DFT results

Q: What does DFT-PBEsol give for Ni4InGe3 (Im-3m) (on the lattice of Ni4AlGe3)?
A: The lowest optical phonon frequency at Γ (imaginary shown as negative) is -28.58 cm⁻¹.

Task: estimate the DFT-HSE06 result for MoB2 (molybdenum diboride) (P63/mmc, #194).
Answer: lowest optical phonon frequency at Γ (imaginary shown as negative) 123.4 cm⁻¹

Task: estimate the DFT-r2SCAN result for Ba2Au3Ga intermetallic (Pmm2, #25).
Answer: lowest optical phonon frequency at Γ (imaginary shown as negative) 48.06 cm⁻¹

Q: What does DFT-HSE06 give for Mg2NbZn3 intermetallic (P4/mmm, #123)?
A: The lowest optical phonon frequency at Γ (imaginary shown as negative) is 80.23 cm⁻¹.